Calculated properties

- a-Al2O3 on a-InGaZn4O7, In atom (bonded to 5 O at 2.04 to 2.40 Å; 6.6 Å into the amorphous InGaZn4O7 from the interface) in a stack: HSE06 ΔSCF (remark: atoms' shifts narrowly missed their lab check; one small model of the interface) In 3d XPS peak shift towards higher binding energy from the average position inside the amorphous InGaZn4O7 0.07 eV
- VCl3 + HCl abstraction channel of the gas-phase H + VCl4 reaction: ωB97X-D3(BJ) newly formed H–Cl bond distance in product 2 1.28 angstrom, H–Cl Mayer bond order in the second product (new bond) 0.99
- the reaction acac* → CH3C(O)CHC(CH2)O* + H* on Ru(10-15), acac: acetylacetonate: harmonic transition-state theory on r2SCAN+rVV10//rev-vdW-DF2 (remark: the same calculation in rev-vdW-DF2 missed its lab check on barriers) lg(k_fwd/s⁻¹) at 200 °C 9.4, lg(k_fwd/s⁻¹) at 300 °C 10.0, lg(k_fwd/s⁻¹) at 400 °C 10.4, log10(k_rev/s⁻¹) at 300 °C, per site at unit coverages 5.5
- Al(C2H5)3Br/Al3Ta(110) (Al-terminated): optB88-vdW//rev-vdW-DF2 (remark: the same calculation in rev-vdW-DF2 missed its lab check) E_f (vs. Al(s), HBr(g), CH4(g), H2(g)) 1.22 eV
- copper (Cu) (Fm-3m), atomic O adsorbate on the (111)-oriented surface, unreconstructed, with the A step (close-packed, with a square microfacet), on the vicinal (557) surface with terraces 12.4 Å wide, one O per 7.6 Å of step, with O in the terrace's middle, in an fcc hollow, bonded to 3 Cu of the terrace: DFT-PBEsol z − z(unrelaxed terrace) 1.13 angstrom, nearest O–Cu separation 1.88 angstrom
- an isolated pair of neutral Te and Xe atoms, lowest electronic state found, positive if the Xe end is positive: scalar-relativistic r2SCAN dipole moment at a separation of 0.35 Å 2.11 D, dipole moment at a separation of 0.4 Å 0.45 D, dipole moment at a separation of 0.45 Å 0.04 D, dipole moment at a separation of 0.5 Å -0.32 D, dipole moment at a separation of 0.6 Å 0.60 D, dipole moment at a separation of 0.7 Å 0.07 D
- the gas-phase reaction Sc2Cl6 → 2 ScCl3: rev-vdW-DF2//PBE0-D3(BJ) (remark: not checked against measurements) ΔH_diss(298 K) 187.7 kJ mol⁻¹
- the aqueous cleavage of the Si-Si bond of SiH(SiH3)F-SiH3 (a cluster model of silicon) by water, 3 further explicit waters, in pure water, associative path: ωB97M-V/SMD//B3LYP-D4 (remark: this method missed its lab check; in ωB97M-V/SMD it lies below a neighboring minimum, so is no barrier from that side) free energy of TS1 with respect to the isolated reactants at 25 °C (Si–O formation with 2 H transfers) 63.3 kJ mol⁻¹
- α-cristobalite SiO2(101) with 4.9 single silanols per nm², surface O atom (bonded to Si, and to Zr of the adsorbate; 0.3 Å below the adsorbate-free surface's top heavy atom) beside the adsorbed product of the step O-Zr(C5H5)(NMe2)2* + H → O-Zr(C5H5)(NMe2)* + HNMe2 (earlier: ZrCp(NMe2)3 binds at O-H and loses NMe2 as HNMe2), coverage 0.61 per nm²: r2SCAN on r2SCAN+rVV10 geometries (remark: the product may have lower forms) ground-state QTAIM charge of O -1.50 e, QTAIM charge of O in the presence of the core hole, including the hole's charge -0.85 e
- Ga2O3 (amorphous), Ga atom (neighbours O at 1.84, 1.85, 1.89 and 1.91 Å; nearest metal Ga at 3.01 Å; 4.41 Å from the defect) at an O vacancy holding one H (charge 0; as H on metal; the missing O was bonded to 3 Ga; nearest metals Ga at 1.8 Å, Ga at 1.8 Å, Ga at 2.5 Å, Ga at 3.1 Å and Ga at 3.4 Å): LAK on r2SCAN geometries (remark: not checked against measurements; a learned potential made the glass; the isotropic part lacks core polarization; this form is never the stable one in HSE06) A_iso(⁶⁹Ga) 89.0 MHz, ⁶⁹Ga principal hyperfine coupling (smallest in magnitude) 84.0 MHz, ⁶⁹Ga hyperfine coupling A_yy (intermediate-magnitude principal value) 85.0 MHz, gallium-69 principal hyperfine parameter A of largest magnitude 97.0 MHz
- the reaction Al(CH3)2* + TiF4* → Al(CH3)2F* + TiF3* on Al-terminated Al3Ti(110): RPBE//rev-vdW-DF2 (remark: the saddle has no imaginary mode on a rigid slab) energy barrier measured from the isolated adsorbed reactants 0.64 eV
- surface decomposition of CHNH2* to CNH2* + H* on the Si termination of TaSi2(10-12): RPBE//rev-vdW-DF2 (remark: the surface itself rearranges) barrier height from the adsorbed reactant to the transition state 0.95 eV
- non-crystalline In-Ga oxide of metal composition In:Ga = 3:1, O atom (bonded to 3 In and 1 Ga; 3.06 Å from the defect) at an O vacancy holding two H (charge +2; as one H on metal and a hydroxyl; the missing O was bonded to 1 In and 2 Ga; nearest metals Ga at 1.7 Å, Ga at 2.2 Å, In at 2.4 Å, In at 3.2 Å and Ga at 3.4 Å): LAK on r2SCAN geometries (remark: such values missed their lab check; a learned potential made the glass; includes a lasting rearrangement of the glass) oxygen-17 quadrupolar coupling C_Q 1.17 MHz
- non-crystalline In-Ga oxide of metal composition In:Ga = 1:1, O atom (bonded to 2 In and 1 Ga; 3.29 Å from the defect) at an O vacancy (charge 0; the missing O was bonded to 3 In; nearest metals In at 1.8 Å, In at 2.0 Å, In at 2.0 Å, Ga at 3.2 Å and In at 3.6 Å): LAK on r2SCAN geometries (remark: such values missed their lab check; a learned potential made the glass) oxygen-17 quadrupolar coupling C_Q 3.42 MHz
- clean Si(001)-2×1 with rebonded SB steps, reaction PH3(g) → PH2* + H* (dissociative adsorption) at two neighbouring rebonded atoms at a step's foot (bare Si and bare Si), 4.73 nm² cell: RPBE//r2SCAN+rVV10 (remark: r2SCAN+rVV10 missed its lab check on barriers; a structure isn't fully relaxed; its electronic state is in doubt; other bonds change too; the steps were kept buckled, though a level form with spins is lower in some methods) energy barrier of the reverse step 1.35 eV
- an O vacancy holding one H in amorphous In-Ga-Zn oxide (In:Ga:Zn = 1:2:1), 24 sampled sites that can trap electrons, Fermi level at the conduction band minimum: HSE06 (relaxed in HSE06) (remark: a learned potential made the glass; not checked against measurements) percentage of sites with q = +1 as the lowest-energy charge state 96 %, percentage of sites with q = -1 as the lowest-energy charge state 4 %
- a single Ir adatom on W(110) under 1.5% of biaxial compression: r2SCAN+rVV10 nearest-neighbor W distance at the lowest-energy site 2.44 angstrom, z_ad − z_top(clean) at the lowest-energy site 1.85 angstrom, Bader charge q in the most favorable site -0.87 e, unsigned Hirshfeld spin moment of the adatom in its ground-state adsorption site 0.00 μ_B
- L10 TiAl(111) with one adsorbed N atom per cell, 111 Å² surface cell: LAK + Boltzmann transport (remark: the same calculation in r2SCAN missed its lab check on pure metals) 1 − p, with p the Fuchs specularity parameter (0 for specular reflection) 0.877, (ρ_film − ρ_0)·t/2 for a thick film with two identical surfaces, averaged over current directions 15.98 μΩ cm nm, surface-scattering contribution to the resistivity–thickness product per surface, thick-film limit, current along [1-10] 12.53 μΩ cm nm, surface-scattering contribution to the resistivity–thickness product per surface, thick-film limit, current along [11-2] 19.42 μΩ cm nm, diffuse surface scattering cross section per defect 7.7 Å², added resistivity × thickness versus the clean surface, scaled to one defect per nm² 1.40 μΩ cm nm
- NiAs-type CuSn, r2SCAN structure: HSE06 + Boltzmann transport with a constant relaxation time (remark: the same calculation in r2SCAN missed its lab check on Hall coefficients for a constant mean free path) ordinary Hall coefficient R_0 at 295 K in a weak field parallel to a (negative for electron-like carriers) -0.331 ×10⁻¹⁰ m³/C, low-field ordinary Hall coefficient R_H at 295 K for B ∥ c -0.667 ×10⁻¹⁰ m³/C, low-field ordinary Hall constant at 295 K, averaged over field directions (positive if hole-like) -0.443 ×10⁻¹⁰ m³/C
- a-InGaZnO4 cooled at a rate of 3 × 10¹² K/s, Ga atom (bonded to 4 O; 3.55 Å from the defect) at interstitial H (charge +1; as a hydroxyl; nearest metals Zn at 2.4 Å, In at 2.6 Å, In at 2.7 Å, Zn at 2.9 Å and Zn at 3.0 Å): HSE06 on r2SCAN geometries (remark: such values missed their lab check; a learned potential made the glass) ⁷¹Ga C_Q -17.9 MHz
- hydroxylated monoclinic HfO2(-111), with 2.3 terminal OH and 2.3 bridging OH per nm², reaction O-H* + Hf(OiPr)4 → O-Hf(OiPr)3* + iPrOH (first ligand exchange), 1.31 nm² cell: HSE06-D3(BJ)//r2SCAN+rVV10 (remark: not checked against measurements) reactant adsorption energy (negative if bound) -4.19 eV, reaction energy after desorption of the gaseous product, relative to the separated reactants -3.35 eV, reaction energy from separated reactants to adsorbed products, before desorption -3.61 eV, energy cost of desorbing the gaseous product from the surface 0.26 eV
- gaseous CrOBr, name: bromooxochromium: B2GP-PLYP-D3(BJ)//ωB97X-D3(BJ) (remark: not checked against measurements; spin-contaminated) first vertical ionization energy 9.66 eV, electron affinity (vertical) 2.06 eV, adiabatic electron affinity (AEA) 2.28 eV, vertical detachment energy of the anion 2.27 eV
- BaSnO3 with the perovskite structure, (111) film at +2% biaxial strain, space group R-3m, pseudocubic axes a ≤ b ≤ c: r2SCAN+rVV10 (remark: this method missed its lab check; functionals give different space groups; r2SCAN+rVV10 missed a lab check of how strain shifts anatase's soft mode) soft-mode frequency ω_s in the a direction 117 cm^-1, soft-mode frequency along the b axis 117 cm^-1, soft phonon frequency for polarization along c 118 cm^-1, soft-mode fraction of the ionic dielectric constant along a 0.23, relative weight of the soft mode in the phonon part of the permittivity (E ∥ b) 0.23, soft-mode dielectric strength normalised to the sum over all polar phonons (E ∥ c) 0.30
- CHNH(ads) → CH(ads) + NH(ads) on ε-TaN(10-11) (N termination): optB88-vdW//rev-vdW-DF2 (remark: not checked against measurements) reaction energy with each species adsorbed separately -0.90 eV
- wurtzite GaN (P63mc), interstitial Mg, charge +2, no free-carrier scattering, 1e20 defects/cm³: PBEsol (partly with r2SCAN force constants) + T-matrix and Boltzmann transport (remark: the same calculation in r2SCAN missed its lab check on dopants that give free carriers; the defect's scattering is probably a little low) mean phonon relaxation rate due to defect scattering at 1 THz 0.050 ns⁻¹, mean phonon relaxation rate due to defect scattering at 1.5 THz 0.29 ns⁻¹, mean phonon relaxation rate due to defect scattering at 2 THz 1.1 ns⁻¹, mean phonon relaxation rate due to defect scattering at 3 THz 12 ns⁻¹, mean phonon relaxation rate due to defect scattering at 4 THz 110 ns⁻¹, mean phonon relaxation rate due to defect scattering at 6 THz 110 ns⁻¹
- an O vacancy near the interface of amorphous HfO2 on amorphous InGa3Zn2O8, 2.5 Å into the amorphous InGa3Zn2O8 from interface 1, at a site bonded to 2 Ga + 1 In: HISS (remark: one site in one model; the glass itself may hold the carrier; includes a wider rearrangement of the stack; a lower structure may be missing; the same calculation in HSE06 missed its lab check) +2/0 CTL referenced to the VBM of amorphous InGa3Zn2O8 3.41 eV
- H atom loss from gaseous SiHF3 to form SiF3: ωB97M-V//ωB97X-D3(BJ) (remark: not checked against measurements) energy required to break the bond at T = 0 K 4.28 eV
- CH2NH(a) → CH2N(a) + H(a) on CoAl(110)-Al/Co: harmonic transition-state theory on r2SCAN+rVV10//rev-vdW-DF2 (remark: the same calculation in rev-vdW-DF2 missed its lab check on barriers; the slab's lower magnetic state isn't used) lg(k_fwd/s⁻¹) at 200 °C 6.3, lg(k_fwd/s⁻¹) at 300 °C 7.6, lg(k_fwd/s⁻¹) at 400 °C 8.5, log10(k_rev/s⁻¹) at 300 °C, per site at unit coverages 1.5, log10 γ at 300 °C, γ = reaction probability per gas-surface collision 0.0
- H_i in a-In-Ga-Zn-O (In:Ga:Zn = 2:1:1), 171-atom sample no. 4: HISS (remark: a learned potential made the glass; the activation energy is too high, to judge by measurements) minimax barrier for long-range diffusion starting at the lowest-energy site, charge state +1 1.31 eV
- a-C:H with 36 at.% H (modeled as C96H54), reaction C=C + H2O → C(OH)-CH of one molecule with one C=C bond, at one 1.34 Å bond picked as typical, with the attacked C bonded to 1 H and 2 C, and the double bond's other C to 3 C at angles of 117° and 126° to the bond, with the molecule beside it, before it reacts: r2SCAN+rVV10 (remark: the glass is a bond-switching model) distance from the attacked C to the double bond's other C 1.34 Å, distance between the attacked C and the O of the molecule 3.01 angstrom, distance between the attacking molecule's oxygen and the transferring hydrogen 0.97 angstrom, distance from the double bond's other C to the transferred H 3.79 Å
- splitting of the Si–O linkage of Si(NH2)2(OH)-OSiH3 (a molecular model of silicon oxynitride) by the OH⁻ anion in aqueous media, 3 further explicit waters, etchant at 1 mol/L, associative path: ωB97M-V/SMD//B3LYP-D4 (remark: this method missed its lab check) reactant-complex free energy at 25 °C, referenced to the free reactants -7.1 kJ mol⁻¹, ΔG at 25 °C from the separated reactants to the first transition state (Si–O bond formation with hydrogen transfer) 50.9 kJ mol⁻¹, Gibbs free energy of the intermediate (adduct) relative to the separated reactants at 25 °C 15.3 kJ mol⁻¹, ΔG‡(TS2) with respect to the separated reactants for Si–O bond scission at 25 °C 33.3 kJ mol⁻¹, product-complex free energy at 25 °C, referenced to the free reactants 9.8 kJ mol⁻¹
- wurtzite aluminum nitride (P6_3mc), substitutional technetium on the aluminum site, in its lowest form at each charge: DFT-HSE06 (remark: not checked against measurements) double donor level (+2/+1) above E_v 1.84 eV, d(E_T − E_V)/dp, +2/+1 level -4 meV/GPa, linear pressure coefficient of E_CBM − ε(+2/+1) 48 meV/GPa